{"formula": "dititanium nitride", "sg": "#136", "case": "interstitial B diffusion", "xc": "PBEsol on rescaled r2SCAN geometries", "remark": "not checked against measurements", "migration barrier for diffusion along [001] (without zero-point energy) [eV]": 0.56, "migration barrier for diffusion along [001] (with zero-point energy from r2SCAN) [eV]": 0.53}
{"formula": "ruthenium(IV) oxide", "sg": "#136", "case": "interstitial S diffusion", "xc": "PBEsol on rescaled r2SCAN geometries", "remark": "not checked against measurements; run without spin, though r2SCAN would give the crystal moments; a lower path may have been missed", "migration barrier for diffusion along [001] (without zero-point energy) [eV]": 1.09, "migration barrier for diffusion along [001] (with zero-point energy from r2SCAN) [eV]": 1.02}
{"formula": "zirconium disilicide", "sg": "#63", "case": "interstitial B diffusion, at the energy minimum B displaces one Si atom and sits on its lattice site", "xc": "r2SCAN", "remark": "not checked against measurements; an unconverged hop may be higher", "migration barrier for diffusion along [001] (without zero-point energy) [eV]": 1.14, "migration barrier for diffusion along [001] (with zero-point energy) [eV]": 1.13}
{"formula": "iridium oxide", "sg": "#136", "case": "interstitial Ar diffusion", "xc": "PBEsol on rescaled r2SCAN geometries", "remark": "not checked against measurements; the small cell strains the saddle, raising its energy", "migration barrier for diffusion along [001] (without zero-point energy) [eV]": 0.25, "migration barrier for diffusion along [001] (with zero-point energy from r2SCAN) [eV]": 0.23}
{"formula": "titanium disilicide", "sg": "#63", "case": "interstitial P diffusion, at the energy minimum P displaces one Si atom and sits on its lattice site", "xc": "r2SCAN+rVV10 on rescaled r2SCAN geometries", "remark": "not checked against measurements; the lowest interstitial has a host atom off its site, which may take a high barrier to reach; in the undisturbed crystal it would dissolve less, bind to vacancies more strongly and perhaps move faster; a lower path may have been missed; reaching this path from the most stable site may cost more", "migration barrier for diffusion along [001] (without zero-point energy) [eV]": 0.87, "migration barrier for diffusion along [001] (with zero-point energy from r2SCAN) [eV]": 0.86}
{"formula": "pentatitanium trisilicide", "sg": "#193", "case": "interstitial Br diffusion", "xc": "r2SCAN", "remark": "not checked against measurements", "migration barrier for diffusion along [001] (without zero-point energy) [eV]": 2.81, "migration barrier for diffusion along [001] (with zero-point energy) [eV]": 2.80}